Simulation summary

According to DFT (r2SCAN), Al₇AuLa₂ [No. 99] has a number of 5d electrons per lanthanum atom in filled states of 2.3, a band center ε_5d − EF of occupied La states of -2.50 eV, a number of 4f electrons per lanthanum atom in filled states of 0.2, a band center ε_4f − EF of occupied La states of -1.63 eV, a number of 5d electrons per gold atom in filled states of 9.5 and a band center ε_5d − EF of occupied Au states of -5.94 eV.

At the DFT (r2SCAN) level, AlFe₂Mn [No. 123] shows a number of 3d electrons per iron atom in filled states of 6.8, a band center ε_3d − EF of occupied Fe states of -2.46 eV, a number of 3d electrons per manganese atom in filled states of 5.8, a band center ε_3d − EF of occupied Mn states of -2.28 eV, a number of 3p electrons per aluminum atom in filled states of 2.6 and a band center ε_3p − EF of occupied Al states of -3.70 eV.